First-principles data

* HgAlSbS (space group R3m, No. 160): PET-OMat-S (machine-learned potential) elastic stiffness coefficient c44 20.57 GPa, Poisson's ratio (Hill) 0.287, longitudinal wave speed cL in a polycrystal 3.614 km s⁻¹, polycrystalline transverse sound velocity 1.975 km s⁻¹, Debye temperature from elastic wave velocities 214.1 K